{"compound": "rhombohedral InAlAsSb", "space_group": "R3m, rhombohedral", "system": "neutral antisite Al on the Sb sublattice, 28-atom cell", "method": "LDA", "computed energy gap between occupied and unoccupied states [eV]": 0.000}
{"compound": "triclinic CdHg₅Te₆", "space_group": "P1, triclinic", "system": "neutral native Te interstitial, 24-atom cell", "method": "HSE06", "remark": "doubtful: the cell, or its vacuum, may be too small for this result", "computed energy gap between occupied and unoccupied states [eV]": 0.000}
{"compound": "trigonal In₂GaN₃", "space_group": "P3m1, trigonal", "system": "Cd on the In site (site 1 of 4), 25% Cd", "method": "HSE06", "computed energy gap between occupied and unoccupied states [eV]": 0.000}
{"compound": "GeSb₂Se₄", "system": "ultrathin sheet", "method": "PW91", "computed energy gap between occupied and unoccupied states [eV]": 0.062}
{"compound": "trigonal SnSi₂Ge₃", "space_group": "P3m1, trigonal", "system": "Al on the Sn site (site 1 of 2), 1 in 8", "method": "PBEsol0", "computed energy gap between occupied and unoccupied states [eV]": 0.000}
{"compound": "trigonal CdZnO₂", "space_group": "P3m1, trigonal", "method": "PBEsol+D3", "computed energy gap between occupied and unoccupied states [eV]": 0.000}
{"compound": "gamma-indium monoselenide", "system": "Cd on the In site (site 1 of 2), 1 in 14", "method": "optB88-vdW", "computed energy gap between occupied and unoccupied states [eV]": 0.000}
{"compound": "2H beta-gallium selenide", "system": "Bi on the Se site, 25% Bi", "method": "LDA", "computed energy gap between occupied and unoccupied states [eV]": 0.000}
{"compound": "orthorhombic RuAl₂", "space_group": "Fddd, orthorhombic", "system": "Hg on the Al site, 1 in 16", "method": "r2SCAN", "computed energy gap between occupied and unoccupied states [eV]": 0.000}
{"compound": "rhombohedral Ga₃AlSb₄", "space_group": "R3m, rhombohedral", "method": "PBE", "computed energy gap between occupied and unoccupied states [eV]": 0.016, "computed largest gap near EF [eV]": 0.259}
{"compound": "monoclinic Si₃Ge₅", "space_group": "Cm, monoclinic", "system": "Sb on the Si site (next to 1 Ge and 3 Si), 16.7% Sb", "method": "r2SCAN", "computed energy gap between occupied and unoccupied states [eV]": 0.000}
{"compound": "CdH2O2", "system": "N substituting for O in a sheet, 1 in 14", "method": "HSE06+D3(BJ)", "computed energy gap between occupied and unoccupied states [eV]": 1.641, "largest atomic spin magnetic moment [Bohr magnetons]": 0.545}
{"compound": "rhombohedral chromium(III) sulfide", "space_group": "R3̄, rhombohedral", "system": "neutral vacancy on the Cr sublattice (site 2 of 3), 30-atom cell", "method": "LDA", "remark": "doubtful: the moment doesn't fit the electron count, so bands are partly filled on this k-mesh", "computed energy gap between occupied and unoccupied states [eV]": 0.000}
{"compound": "orthorhombic indium arsenide", "space_group": "Cmc2₁, orthorhombic", "system": "under +1.2% of biaxial strain in the (11-20) plane", "method": "rSCAN", "remark": "doubtful", "computed energy gap between occupied and unoccupied states [eV]": 0.094}
{"compound": "chalcopyrite zinc germanium arsenide", "space_group": "I4̄2d, tetragonal", "system": "neutral O at an interstitial site, 32-atom cell", "method": "PBE", "computed energy gap between occupied and unoccupied states [eV]": 0.083}
{"compound": "tetragonal niobium dioxide", "space_group": "I4₁/a, tetragonal", "method": "PBE0", "computed energy gap between occupied and unoccupied states [eV]": 2.006}
{"compound": "orthorhombic InAlAsBi", "space_group": "Pmm2, orthorhombic", "system": "neutral antisite Bi on the Al sublattice, 32-atom cell", "method": "vdW-DF-cx", "computed energy gap between occupied and unoccupied states [eV]": 0.033}
{"compound": "rhombohedral Cd₂Hg₅Te₇", "space_group": "R3m, rhombohedral", "system": "In on the Hg site (site 3 of 5), 20% In", "method": "PBE", "computed energy gap between occupied and unoccupied states [eV]": 0.000}
{"compound": "Ga4Al2P5N", "space_group": "C2", "system": "neutral Ga interstitial, 36-atom cell", "method": "rev-vdW-DF2", "computed energy gap between occupied and unoccupied states [eV]": 0.000}
{"compound": "tetragonal niobium nitride", "space_group": "I4₁md, tetragonal", "system": "Ge on the N site, 25% Ge", "method": "PBEsol", "computed energy gap between occupied and unoccupied states [eV]": 0.000}
{"compound": "rhombohedral Si₃Ge₃N₈", "space_group": "R3, rhombohedral", "system": "neutral vacancy on the N sublattice (next to 3 Ge), 28-atom cell", "method": "HSE06", "computed energy gap between occupied and unoccupied states [eV]": 0.000, "total magnetic moment per cell [Bohr magnetons]": 0.998, "largest atomic spin magnetic moment [Bohr magnetons]": 0.131}
{"compound": "hexagonal W₂S₃Se", "space_group": "P6̄m2, hexagonal", "system": "neutral vacancy on the W sublattice (site 2 of 3), 36-atom cell", "method": "PBE+D3(BJ)", "computed energy gap between occupied and unoccupied states [eV]": 0.000}
{"compound": "graphite (C)", "space_group": "P63/mmc", "system": "neutral C vacancy (site 2 of 2), 48-atom cell", "method": "SCC-DFTB+LJ (tight binding)", "remark": "doubtful: the moment doesn't fit the electron count, so bands are partly filled on this k-mesh", "computed energy gap between occupied and unoccupied states [eV]": 0.000}
{"compound": "Ga5As4Bi", "space_group": "Cm", "system": "P substituting for As (site 2 of 2), 1 in 12", "method": "PBE", "computed energy gap between occupied and unoccupied states [eV]": 0.000}